Relaxed structures from a DFT study of a Ga vacancy near the interface of pseudomorphic Al0.5Ga0.5N on GaN(0001)

They can include metastable forms and reference structures, such as a clean host or a free molecule. Learned potentials proposed many of the starting structures, and made any amorphous part.

A periodic cell (Al80Ga239N320, charge -2, net moment 1 μB), relaxed in HSE06:
639
Lattice="12.7344 11.0283 0 -12.7344 11.0283 0 0 0 25.6158" pbc="T T T"
N 0.001 1.839 0.719
N -4.778 4.595 0.681
N -1.591 4.597 0.722
N 1.589 4.594 0.672
N 4.777 4.597 0.714
N -6.37 7.351 0.68
N -3.183 7.354 0.725
N -0.003 7.352 0.677
N 3.185 7.354 0.718
N 6.365 7.352 0.675
N -11.142 10.11 0.72
N -7.961 10.107 0.674
N -4.774 10.11 0.722
N -1.595 10.109 0.68
N 1.593 10.112 0.724
N 4.773 10.11 0.679
N 7.961 10.111 0.724
N 11.139 10.108 0.678
N -9.553 12.865 0.67
N -6.365 12.867 0.716
N -3.186 12.866 0.677
N 0.001 12.868 0.726
N 3.181 12.866 0.682
N 6.369 12.868 0.726
N 9.547 12.866 0.679
N -4.777 15.623 0.674
N -1.59 15.625 0.724
N 1.589 15.623 0.681
N 4.777 15.625 0.727
N -3.182 18.382 0.723
N -0.003 18.379 0.679
N 3.185 18.381 0.724
Ga -3.188 3.674 1.334
Ga 0.006 3.679 1.343
Ga 3.179 3.673 1.326
Ga -4.781 6.431 1.336
Ga -1.587 6.436 1.346
Ga 1.587 6.43 1.329
Ga 4.78 6.435 1.341
Ga -9.546 9.194 1.345
Ga -6.373 9.189 1.333
Ga -3.18 9.194 1.349
Ga -0.006 9.188 1.334
Ga 3.188 9.193 1.345
Ga 6.362 9.187 1.333
Ga 9.555 9.193 1.348
Ga -7.965 11.945 1.327
Ga -1.598 11.945 1.335
Ga 4.77 11.945 1.336
Ga 11.138 11.944 1.332
Ga -11.137 11.951 1.342
Ga -4.772 11.951 1.344
Ga 1.596 11.951 1.349
Ga 7.964 11.95 1.349
Ga -6.363 14.707 1.341
Ga -3.19 14.702 1.333
Ga 0.004 14.708 1.35
Ga 3.178 14.702 1.337
Ga -4.781 17.458 1.331
Ga -1.588 17.465 1.349
Ga 1.586 17.46 1.336
Ga -0.005 20.216 1.333
Ga 6.372 14.708 1.35
Ga 4.78 17.466 1.35
N -3.186 3.675 3.293
N 0.002 3.678 3.296
N 3.182 3.675 3.282
N -4.777 6.433 3.296
N -1.591 6.435 3.3
N 1.589 6.432 3.287
N 4.778 6.435 3.293
N -9.549 9.191 3.297
N -6.369 9.189 3.292
N -3.182 9.192 3.303
N -0.002 9.19 3.293
N 3.185 9.194 3.298
N 6.365 9.19 3.291
N 9.552 9.191 3.302
N -11.141 11.947 3.293
N -7.961 11.945 3.283
N -4.772 11.948 3.296
N -1.594 11.947 3.295
N 1.593 11.949 3.304
N 4.773 11.947 3.295
N 7.96 11.949 3.303
N 11.139 11.945 3.29
N -6.365 14.706 3.291
N -3.185 14.703 3.291
N 0.001 14.706 3.304
N 3.181 14.704 3.297
N 6.369 14.706 3.305
N -4.777 17.461 3.288
N -1.591 17.463 3.302
N 1.59 17.461 3.296
N 4.777 17.464 3.304
N -0.003 20.217 3.292
Ga 0 1.837 3.927
Ga -4.773 4.596 3.938
Ga -1.591 4.595 3.931
Ga 1.595 4.594 3.932
Ga 4.774 4.594 3.927
Ga -6.366 7.355 3.939
Ga -3.184 7.352 3.935
Ga 0.002 7.352 3.934
Ga 3.184 7.351 3.926
Ga 6.368 7.351 3.934
Ga -11.143 10.11 3.932
Ga -7.959 10.112 3.935
Ga -4.778 10.11 3.934
Ga -1.591 10.11 3.938
Ga 1.591 10.108 3.934
Ga 4.776 10.109 3.937
Ga 7.957 10.108 3.935
Ga 11.143 10.11 3.937
Ga -9.549 12.867 3.93
Ga -6.369 12.866 3.928
Ga -3.185 12.868 3.937
Ga -0.002 12.866 3.935
Ga 3.184 12.867 3.938
Ga 6.367 12.866 3.935
Ga 9.553 12.867 3.937
Ga -4.776 15.624 3.934
Ga -1.595 15.623 3.935
Ga 1.592 15.626 3.939
Ga 4.774 15.625 3.936
Ga -3.187 18.379 3.935
Ga 0 18.382 3.939
Ga 3.182 18.383 3.936
N -0.003 1.836 5.878
N -4.774 4.596 5.894
N -1.593 4.596 5.886
N 1.594 4.594 5.883
N 4.777 4.595 5.874
N -6.366 7.353 5.894
N -3.182 7.352 5.892
N -0.001 7.354 5.888
N 3.183 7.355 5.877
N 6.369 7.353 5.884
N -11.143 10.107 5.883
N -7.959 10.108 5.885
N -4.776 10.109 5.889
N -1.591 10.11 5.893
N 1.591 10.11 5.89
N 4.776 10.11 5.891
N 7.958 10.11 5.89
N 11.142 10.109 5.891
N -9.55 12.864 5.876
N -6.366 12.865 5.875
N -3.184 12.867 5.891
N -0.001 12.867 5.892
N 3.184 12.868 5.894
N 6.367 12.867 5.892
N 9.551 12.867 5.892
N -4.774 15.625 5.884
N -1.593 15.623 5.891
N 1.592 15.625 5.894
N 4.775 15.625 5.893
N -3.186 18.379 5.891
N -0.001 18.381 5.893
N 3.183 18.382 5.892
Ga -3.18 3.676 6.531
Ga 0.002 3.671 6.52
Ga 3.193 3.671 6.53
Ga -4.774 6.435 6.531
Ga -1.589 6.431 6.531
Ga 1.597 6.434 6.519
Ga 4.774 6.43 6.527
Ga -9.551 9.197 6.535
Ga -6.37 9.195 6.534
Ga -3.186 9.191 6.531
Ga 0.001 9.189 6.53
Ga 3.184 9.187 6.529
Ga 6.367 9.186 6.532
Ga 9.55 9.189 6.531
Ga -11.141 11.949 6.528
Ga -4.781 11.95 6.531
Ga -1.594 11.949 6.531
Ga 1.591 11.947 6.53
Ga 4.776 11.946 6.53
Ga 7.96 11.946 6.53
Ga 11.146 11.947 6.53
Ga -7.959 11.95 6.529
Ga -6.37 14.702 6.529
Ga -3.189 14.706 6.533
Ga -0.003 14.706 6.531
Ga 3.183 14.706 6.531
Ga 6.368 14.705 6.53
Ga -4.78 17.458 6.534
Ga -1.595 17.462 6.531
Ga 1.592 17.465 6.532
Ga 4.774 17.465 6.532
Ga 0.003 20.222 6.533
N -3.18 3.677 8.485
N -0.001 3.67 8.47
N 3.193 3.67 8.466
N -4.773 6.434 8.486
N -1.587 6.43 8.489
N 1.597 6.437 8.467
N 4.771 6.444 8.462
N -9.551 9.195 8.488
N -6.367 9.191 8.485
N -3.182 9.188 8.488
N 0.002 9.189 8.485
N 3.183 9.194 8.485
N 6.368 9.192 8.483
N 9.548 9.188 8.487
N -11.153 11.945 8.464
N -7.95 11.946 8.462
N -4.773 11.944 8.484
N -1.591 11.947 8.485
N 1.592 11.949 8.488
N 7.959 11.949 8.487
N 11.14 11.945 8.483
N 4.776 11.95 8.485
N -6.363 14.696 8.463
N -3.185 14.704 8.483
N 0 14.705 8.488
N 3.184 14.706 8.486
N 6.368 14.706 8.488
N -4.781 17.458 8.485
N -1.595 17.46 8.487
N 1.592 17.463 8.486
N 4.775 17.464 8.489
N -0.001 20.217 8.484
Ga 0.009 1.833 9.124
Ga -4.77 4.597 9.121
Ga -1.58 4.588 9.127
Ga 1.622 4.579 9.073
Ga -3.179 7.35 9.126
Ga 0.013 7.346 9.123
Ga 3.191 7.345 9.122
Ga 6.355 7.343 9.133
Ga -6.365 7.359 9.123
Ga -11.143 10.124 9.139
Ga -7.96 10.13 9.137
Ga -4.779 10.111 9.126
Ga -1.59 10.109 9.121
Ga 1.593 10.107 9.124
Ga 4.778 10.108 9.12
Ga 7.956 10.107 9.125
Ga 11.144 10.107 9.122
Ga -6.379 12.871 9.127
Ga -3.188 12.868 9.123
Ga -0.003 12.866 9.124
Ga 3.185 12.868 9.121
Ga 6.367 12.867 9.124
Ga 9.556 12.866 9.122
Ga -4.793 15.615 9.135
Ga -1.6 15.621 9.126
Ga 1.592 15.627 9.121
Ga 4.775 15.627 9.124
Ga -3.194 18.374 9.127
Ga -0.003 18.383 9.123
Ga 3.182 18.391 9.127
Ga 4.775 4.593 9.176
Ga -9.548 12.867 9.175
N 1.373 4.726 10.982
N 4.896 4.685 11.025
N -9.565 12.715 11.023
N -0.012 1.822 11.081
N -4.772 4.594 11.077
N -1.598 4.589 11.086
N -6.356 7.344 11.078
N -3.179 7.348 11.085
N 0.006 7.363 11.08
N 3.189 7.369 11.079
N 6.384 7.395 11.08
N -11.173 10.075 11.088
N -7.937 10.088 11.084
N -4.771 10.104 11.084
N -1.587 10.111 11.077
N 1.592 10.113 11.084
N 4.779 10.124 11.077
N 7.961 10.122 11.083
N 11.136 10.103 11.078
N -6.366 12.861 11.078
N -3.179 12.861 11.077
N -0.001 12.864 11.083
N 3.186 12.872 11.077
N 6.365 12.87 11.083
N 9.553 12.868 11.078
N -4.747 15.617 11.082
N -1.587 15.615 11.083
N 1.596 15.624 11.077
N 4.774 15.623 11.083
N -3.188 18.377 11.084
N -0.007 18.367 11.078
N 3.181 18.377 11.085
Ga -0.01 3.633 11.74
Ga -3.186 3.672 11.723
Ga -4.772 6.43 11.72
Ga -1.578 6.429 11.711
Ga 4.785 6.398 11.701
Ga -9.549 9.21 11.7
Ga -6.368 9.189 11.721
Ga -3.181 9.192 11.709
Ga 0 9.194 11.722
Ga 3.194 9.193 11.711
Ga 6.37 9.198 11.722
Ga 9.547 9.187 11.708
Ga -1.598 11.947 11.72
Ga 1.594 11.95 11.71
Ga 11.144 11.936 11.722
Ga -11.104 11.962 11.705
Ga -8.006 11.988 11.71
Ga -4.79 11.955 11.707
Ga 4.774 11.95 11.72
Ga 7.964 11.953 11.71
Ga -6.423 14.721 11.696
Ga -3.189 14.7 11.72
Ga 0.003 14.706 11.709
Ga 3.182 14.707 11.72
Ga 6.369 14.709 11.709
Ga -4.795 17.449 11.71
Ga -1.599 17.455 11.708
Ga 1.588 17.464 11.718
Ga 4.778 17.469 11.708
Ga -0.009 20.206 11.723
Ga 1.622 6.467 11.752
N -3.217 3.659 13.691
N 0.022 3.692 13.678
N -4.804 6.414 13.69
N 1.559 6.428 13.7
N -1.561 6.452 13.668
N 4.809 6.465 13.667
N -9.522 9.206 13.664
N -6.394 9.168 13.692
N -3.152 9.208 13.666
N -0.031 9.178 13.69
N 3.214 9.214 13.668
N 6.338 9.183 13.693
N 9.578 9.207 13.666
N -7.989 11.925 13.693
N -1.622 11.931 13.689
N 4.744 11.935 13.69
N 11.108 11.927 13.692
N -11.122 11.955 13.673
N -4.745 11.964 13.666
N 1.622 11.968 13.666
N 7.989 11.969 13.667
N -6.334 14.722 13.664
N -3.21 14.685 13.692
N 0.032 14.722 13.666
N 3.153 14.688 13.689
N 6.396 14.724 13.665
N -4.807 17.445 13.687
N 1.56 17.443 13.689
N -1.564 17.475 13.666
N 4.806 17.479 13.665
N -0.038 20.193 13.694
N 3.133 3.666 13.943
Ga 4.734 4.576 14.235
Al -9.556 12.903 14.249
Ga 0.015 1.835 14.285
Al -4.776 4.595 14.269
Ga -1.586 4.595 14.286
Al 1.615 4.582 14.283
Ga 3.197 7.345 14.283
Al 6.359 7.349 14.262
Al -6.368 7.354 14.267
Ga -3.179 7.354 14.281
Al 0.001 7.353 14.273
Ga -11.142 10.117 14.275
Al -7.962 10.12 14.259
Ga -4.777 10.115 14.277
Al -1.594 10.111 14.268
Ga 1.596 10.11 14.281
Al 4.774 10.11 14.268
Ga 7.96 10.112 14.281
Al 11.14 10.107 14.268
Ga -6.382 12.877 14.268
Al -3.192 12.866 14.265
Ga 0 12.868 14.28
Al 3.181 12.867 14.268
Ga 6.37 12.869 14.281
Al 9.552 12.865 14.269
Al -4.791 15.618 14.258
Ga -1.595 15.622 14.28
Al 1.589 15.624 14.267
Ga 4.777 15.628 14.28
Ga -3.189 18.378 14.276
Al -0.006 18.378 14.267
Ga 3.185 18.388 14.276
N -4.813 4.576 16.167
N -1.578 4.614 16.247
N 1.512 4.604 16.204
N -6.4 7.329 16.167
N -0.042 7.345 16.171
N 6.338 7.343 16.167
N -3.158 7.37 16.243
N 3.21 7.375 16.248
N -11.121 10.113 16.244
N -7.989 10.079 16.165
N -4.747 10.125 16.241
N -1.627 10.094 16.167
N 1.619 10.13 16.243
N 4.741 10.095 16.168
N 7.988 10.13 16.244
N 11.107 10.089 16.168
N -9.587 12.804 16.189
N -3.216 12.847 16.166
N 3.15 12.849 16.166
N 9.515 12.848 16.168
N -6.338 12.882 16.241
N 0.028 12.884 16.242
N 6.394 12.885 16.243
N -4.801 15.606 16.164
N -1.562 15.639 16.242
N 1.559 15.603 16.166
N 4.802 15.639 16.241
N -3.155 18.398 16.241
N -0.035 18.356 16.167
N 3.211 18.393 16.24
N 0.023 1.854 16.251
N 4.829 4.63 16.257
Ga 3.172 3.67 16.702
Ga -3.197 3.671 16.808
Al -0.005 3.682 16.812
Ga -4.786 6.428 16.805
Al -1.589 6.438 16.803
Ga 1.577 6.434 16.813
Al 4.783 6.431 16.797
Al -9.547 9.194 16.797
Ga -6.379 9.185 16.801
Al -3.181 9.195 16.801
Ga -0.012 9.189 16.806
Al 3.188 9.192 16.802
Ga 6.358 9.185 16.804
Al 9.554 9.192 16.8
Al -11.137 11.943 16.803
Ga -7.972 11.939 16.799
Ga -1.605 11.945 16.805
Ga 4.765 11.943 16.806
Ga 11.134 11.942 16.805
Al -4.777 11.953 16.796
Al 1.595 11.951 16.802
Al 7.963 11.951 16.802
Al -6.368 14.712 16.792
Ga -3.197 14.7 16.801
Al 0.003 14.708 16.801
Ga 3.173 14.7 16.806
Al 6.37 14.708 16.803
Ga -4.789 17.454 16.799
Al -1.59 17.463 16.8
Ga 1.581 17.457 16.804
Al 4.779 17.465 16.8
Ga -0.011 20.21 16.803
N 0.021 3.692 18.71
N 3.148 3.658 18.735
N -1.56 6.455 18.701
N 4.808 6.462 18.701
N -9.518 9.207 18.697
N -3.15 9.21 18.699
N 3.216 9.216 18.7
N 9.582 9.209 18.699
N -11.119 11.96 18.704
N -4.739 11.965 18.697
N 1.625 11.97 18.699
N 7.99 11.969 18.7
N -6.328 14.721 18.698
N 0.034 14.724 18.699
N 6.398 14.725 18.7
N -1.56 17.48 18.698
N 4.808 17.48 18.698
N -3.221 3.658 18.771
N -4.808 6.414 18.769
N 1.557 6.425 18.777
N -6.399 9.169 18.767
N -0.034 9.176 18.77
N 6.335 9.176 18.768
N -7.987 11.924 18.77
N -1.624 11.93 18.768
N 4.742 11.932 18.769
N 11.104 11.926 18.77
N -3.214 14.686 18.767
N 3.151 14.687 18.768
N -4.808 17.444 18.766
N 1.559 17.442 18.767
N -0.036 20.197 18.768
Ga 0.004 1.84 19.332
Al -4.783 4.592 19.334
Ga -1.587 4.6 19.336
Al 1.592 4.588 19.309
Ga 4.771 4.594 19.302
Al -6.374 7.35 19.332
Al 6.359 7.349 19.329
Ga -3.177 7.358 19.333
Al -0.007 7.351 19.335
Ga 3.192 7.359 19.331
Ga -11.137 10.113 19.33
Al -7.965 10.107 19.329
Ga -4.77 10.115 19.33
Al -1.599 10.108 19.333
Ga 1.599 10.115 19.333
Al 4.769 10.107 19.332
Ga 7.965 10.114 19.332
Al 11.134 10.105 19.331
Al -9.558 12.872 19.306
Ga -6.361 12.872 19.325
Al -3.192 12.864 19.33
Ga 0.006 12.872 19.333
Al 3.176 12.864 19.334
Ga 6.374 12.872 19.334
Al 9.543 12.863 19.334
Al -4.784 15.619 19.328
Ga -1.586 15.628 19.331
Al 1.584 15.621 19.333
Ga 4.782 15.629 19.334
Ga -3.179 18.384 19.33
Al -0.008 18.376 19.331
Ga 3.19 18.386 19.331
N -4.813 4.575 21.229
N 1.555 4.575 21.216
N -6.404 7.331 21.227
N -0.039 7.335 21.23
N 6.333 7.334 21.226
N -7.995 10.086 21.226
N -1.629 10.091 21.228
N 4.739 10.092 21.228
N 11.106 10.088 21.227
N -9.588 12.847 21.213
N -3.219 12.846 21.226
N 3.147 12.847 21.228
N 9.513 12.847 21.229
N -4.809 15.605 21.225
N 1.556 15.603 21.228
N -0.036 18.359 21.227
N 0.027 1.854 21.298
N -1.566 4.615 21.3
N 4.804 4.613 21.282
N -3.156 7.371 21.298
N 3.213 7.373 21.297
N -11.114 10.124 21.296
N -4.746 10.127 21.295
N 1.621 10.129 21.298
N 7.989 10.128 21.297
N -6.336 12.883 21.293
N 0.03 12.885 21.297
N 6.396 12.885 21.298
N -1.562 15.641 21.296
N 4.804 15.641 21.298
N -3.153 18.399 21.296
N 3.213 18.396 21.296
Ga 3.174 3.671 21.845
Ga -7.972 11.944 21.85
Ga -3.195 3.671 21.863
Al 0.006 3.68 21.856
Ga -4.787 6.428 21.863
Al -1.589 6.437 21.864
Ga 1.581 6.425 21.853
Al 4.779 6.434 21.853
Al -9.547 9.193 21.861
Ga -6.379 9.185 21.86
Al -3.18 9.195 21.863
Ga -0.011 9.186 21.862
Al 3.188 9.194 21.863
Ga 6.356 9.184 21.86
Al 9.555 9.193 21.863
Ga -1.604 11.943 21.862
Ga 4.764 11.942 21.863
Ga 11.132 11.941 21.861
Al -11.136 11.951 21.854
Al -4.773 11.951 21.86
Al 1.596 11.951 21.865
Al 7.963 11.951 21.865
Al -6.366 14.709 21.852
Ga -3.196 14.699 21.859
Al 0.004 14.708 21.864
Ga 3.172 14.699 21.864
Al 6.371 14.708 21.866
Ga -4.786 17.456 21.858
Al -1.588 17.464 21.863
Ga 1.581 17.456 21.862
Al 4.779 17.465 21.864
Ga -0.011 20.213 21.86
N -3.219 3.657 23.823
N 0.034 3.697 23.754
N 3.149 3.657 23.811
N -4.81 6.414 23.823
N 1.557 6.414 23.816
N -1.558 6.455 23.76
N 4.81 6.454 23.753
N -9.516 9.21 23.758
N -6.401 9.17 23.82
N -3.149 9.211 23.76
N -0.035 9.172 23.822
N 3.218 9.213 23.759
N 6.332 9.172 23.821
N 9.585 9.211 23.759
N -7.994 11.928 23.814
N -1.626 11.929 23.822
N 4.741 11.929 23.823
N 11.107 11.928 23.822
N -11.108 11.967 23.753
N -4.74 11.968 23.757
N 1.626 11.969 23.761
N 7.993 11.968 23.761
N -6.332 14.726 23.751
N -3.217 14.685 23.82
N 0.035 14.725 23.761
N 3.149 14.686 23.824
N 6.401 14.725 23.762
N -4.809 17.443 23.819
N 1.557 17.442 23.822
N -1.557 17.482 23.759
N 4.81 17.482 23.761
N -0.035 20.198 23.821
Ga 0.006 1.842 24.382
Al -4.78 4.594 24.398
Ga -1.586 4.598 24.385
Al 1.589 4.593 24.388
Ga 4.779 4.598 24.378
Al -6.372 7.351 24.397
Ga -3.179 7.356 24.389
Al -0.003 7.35 24.394
Ga 3.188 7.354 24.381
Al 6.362 7.35 24.392
Ga -11.138 10.114 24.384
Al -7.963 10.109 24.392
Ga -4.771 10.113 24.386
Al -1.596 10.108 24.397
Ga 1.597 10.113 24.388
Al 4.771 10.108 24.396
Ga 7.963 10.112 24.388
Al 11.138 10.107 24.395
Al -9.555 12.865 24.387
Ga -6.364 12.87 24.38
Al -3.188 12.865 24.395
Ga 0.004 12.87 24.389
Al 3.179 12.865 24.399
Ga 6.372 12.87 24.39
Al 9.546 12.865 24.397
Al -4.781 15.621 24.391
Ga -1.588 15.627 24.388
Al 1.587 15.622 24.398
Ga 4.78 15.628 24.39
Ga -3.179 18.384 24.387
Al -0.005 18.379 24.397
Ga 3.188 18.384 24.388
